Computed values

With r²SCAN with HSE06 band edges, we obtain for a tin-for-antimony substitution (Sn(Sb)) in bytízite (Cu₃SbSe₃) (in the growth that favours it most) a formation energy for EF in the middle of the band gap of 0.44 eV. Calculations on a calcium divacancy (V(Ca)–V(Ca)) in α-calcium fluoride with DFT-r2SCAN (remark: the host may rearrange around v_Ca–v_Ca(0); the host may rearrange around v_Ca–v_Ca(-1)) yield a (0/-) CTL above the VBM of 0.44 eV. With r²SCAN with HSE06 band edges, we obtain for a sulfur monovacancy (V(S)) in AlCuTeS [Cc] an unpaired electron number in the q = +2 state of 0.00, an unpaired electron number in the q = 0 state of 0.00, an unpaired electron number in the q = -1 state of 1 and an unpaired electron number in the q = -2 state of 0.00. Calculations on F on O's site in BiScO3 [R3c] with r²SCAN with HSE06 band edges yield a (+/0) CTL above the VBM of 3.44 eV, a (+/0) CTL below the CBM of 0.85 eV, a (0/-) CTL above the VBM of 3.59 eV and a (0/-) CTL below the CBM of 0.70 eV. With DFT-r2SCAN, we obtain for CoBO₃ [R-3c] a shortest B–O bond length of 1.37 Å and a shortest Co–O bond length of 1.92 Å. With DFT-r2SCAN, we obtain for the SrHfB₂O₆(0001) surface [R-3] (terminated by a half-occupied layer of Sr, with BO₃ beneath) a filled surface-state level above Ev of 0.34 eV and a directionally averaged tensile surface stress of -3.0 N/m. Calculations on the Ga₂Mn₆C(101) surface [P4/mmm] (MnGa-terminated, with 2 Mn beneath) with DFT-r2SCAN yield an electron work function of 4.00 eV. With r²SCAN+rVV10, we obtain for the In₃Sc₂YTe₆(10-1) surface [C2/m] (terminated by 2 Te, with Te beneath) a directionally averaged tensile surface stress of 0.3 N/m. With DFT-HSE06, we obtain for Al on Zn's site next to a vacancy of In in InGaZnO4 [P2/m] (an ordered alloy) (remark: Al_Zn–v_In(0) can rearrange into a lower defect; Al_Zn–v_In can rearrange into a lower defect; the host may rearrange around v_In(0)) a binding energy Eb (neutral pair from neutral constituents, > 0 is attractive) of 1.72 eV. With DFT-HSE06, we obtain for an interstitial copper atom (Cuᵢ) in B-tantalum pentoxide [C2/c] (remark: further charges may be stable) an emission linewidth at 300 K for hole capture by the +1 charge state of 0.72 eV. With r²SCAN+rVV10, we obtain for C₁₃H₁₂Cl₂N₄OPb [P-1] a computed Eg (monolayer) of 2.26 eV, a computed smallest direct gap of the isolated layer of 2.27 eV and a computed Eg (monolayer, with SOC) of 2.25 eV. Calculations on the (110) surface plane of Gd₂Ge₂O₇ (gadolinium pyrogermanate) [C2/m] (terminated by 2 O, with Gd beneath, from the bulk band edges) with DFT-HSE06 yield a CBM depth below vacuum of 2.06 eV. Calculations on a disordered solid solution of CoIrAl₉ [P2₁/c] with DFT-r2SCAN yield a volume of 15.4 Å³ per atom. Calculations on dilute-limit Au incorporation in C11b tungsten disilicide with DFT-r2SCAN (remark: it replaces Si) yield a dissolution energy at saturation of 2.41 eV and a volume change ΔV of 7.7 Å³ per solute atom. Calculations on the (110) surface of RbY3F10 [Fm-3m] (ending in F (out of 5 F) over 2 F, 2 Y, 4 F (out of 5 F) and Rb2Y2F6, from the bulk band edges) with DFT-r2SCAN yield an E_vac − E_VBM of 7.93 eV. Calculations on diffusion of interstitial zirconium in zinc blende boron nitride (q = +4) with RPA+ on HSE06's orbitals (remark: In r2SCAN a form with the displaced host atom further from the guest, or the host further rearranged, lies up to 0.6 eV below the lowest compact form; this method missed its lab check) yield a migration energy for three-dimensional diffusion of 3.83 eV.